DFT results

crystal & symmetry & case & theory & remark & (0/2+) defect level above the top of the valence band [eV] & (0/2+) defect level below the bottom of the conduction band [eV] \\
\hline
chalcopyrite CdSnAs2 & I-42d & Sn vacancy & hybrid DFT (HSE06) & further charges may be stable & 0.00 & 0.29 \\